crystal  case  theory  remark  result
elementary step Ru(CO)5* → Ru(CO)4* + CO* on Ru(0001) in the presence of 7.5 preadsorbed CO per nm²  1.59 nm² cell  RPBE//rev-vdW-DF2  a ligand is bound by another atom than usual; an adsorbed state may be short-lived; the saddle has no imaginary mode on a rigid slab  activation barrier from the adsorbed reactant 0.14 eV
elementary step CH3CH(CH3)OH* → CH3CH(CH3)O* + H* on F-covered Rh(111) with 9.9 preadsorbed F atoms per nm²  1.01 nm² cell  optB88-vdW//rev-vdW-DF2  the same calculation in rev-vdW-DF2 missed its lab check on clean surfaces' barriers  activation barrier from the adsorbed reactant 1.79 eV; energy of the transition state less that on the clean surface, both relative to the gas 0.14 eV
HCOOH* decomposition to COOH* and H* on the (110) face of molybdenum carrying 2.3 acetylacetonate groups per square nanometer  1.75 nm² cell, acac: acetylacetonate  r2SCAN+rVV10//rev-vdW-DF2  the same calculation in rev-vdW-DF2 missed its lab check on clean surfaces' barriers; the layer has a lower arrangement that the search missed; the saddle is mainly another motion than the bond's breaking  activation barrier from the adsorbed reactant 0.23 eV; reverse activation barrier from the separately adsorbed products 0.96 eV
H2O* dissociating to OH* + H* on Ir(111) at 2.5 Me-amd/nm²  1.61 nm² cell, Me-amd: N,N'-dimethylacetamidinate  rev-vdW-DF2  this method missed its lab check on clean surfaces' barriers  activation barrier from the adsorbed reactant 0.80 eV; reverse activation barrier from the separately adsorbed products 0.55 eV; energy of the transition state relative to the gas-phase reactant 0.24 eV